Computed values

PET-OMAD-S (machine-learned potential) predicts that TiO2 (space group Fd-3m) (under biaxial strain of -0.75% in the (110) plane) has an elastic strain energy of 0.802 meV per atom and a direction-averaged in-plane stress σ_ip (positive for tension) of -0.689 GPa.

DFT-PBE gives ZrSiO4 (space group I41/amd) (-1.5% uniaxial strain along [110]) an elastic strain energy of 1.249 meV per atom and a uniaxial stress (tension positive) of -2.200 GPa.

DFT-PBE predicts that HfZr3O8 (space group Pmm2) (+2% biaxial strain in the (001) plane) has an elastic strain energy of 15.00 meV per atom and a direction-averaged in-plane stress σ_ip (positive for tension) of 10.28 GPa.

DFT-PBEsol gives cubic LaTiO3 (space group Pm-3m) (-2.4% biaxial strain in the (001) plane) (remark: doubtful) an elastic strain energy of 16.76 meV per atom.